First-principles data

Calculations on a neutral vacancy on the Co sublattice in tetragonal Co2PdAl3 [P4/mmm, No. 123] (24-atom cell) with MVS yield a N(E) within ~0.4 eV of E_F of 0.467 states/eV per atom.
Calculations on the (100) surface of CaAu2GaGe [P4/nmm] (4.3 Å film) with PBEsol yield an E_vac − E_F of 3.72 eV.
Calculations on Cr on the vanadium site in hexagonal TaNb2VN4 [P-6m2, No. 187] (1 in 4) with HSE06 yield a N(E) within ~0.4 eV of E_F of 0.105 states/eV per atom.
Calculations on Sr2HfTe4 [Pbam] with HSE06 yield a computed E_g (direct) of 1.045 eV.
Calculations on Cl on the O site (site 3 of 3) in monoclinic Y2V2O7 [C2/m, No. 12] (1 in 21) with HSE06 (remark: doubtful: it includes the strain energy of another functional's geometry) yield a ΔE_sub of 1.21 eV.
Calculations on orthorhombic Mn3Re3Cd2Ge4 [Cmmm, No. 65] with MACE-MPA-0 (machine-learned potential) yield a Debye temperature (elastic) of 307.6 K.
Calculations on tetragonal MnBeSe2 [P-4m2, No. 115] with PBEsol yield a G_VRH of 23.45 GPa, an E_VRH of 62.89 GPa, a largest atomic spin magnetic moment of 4.243 μB, a polycrystalline Poisson's ratio ν (Hill average) of 0.341, a longitudinal wave speed c_L in a polycrystal of 4.646 km s⁻¹ and a transverse wave speed c_T in a polycrystalline solid of 2.282 km s⁻¹.
With r2SCAN+SOC, we obtain for hexagonal HfIrIn [P-62m, No. 189] an atomic volume of 18.5 Å3/atom.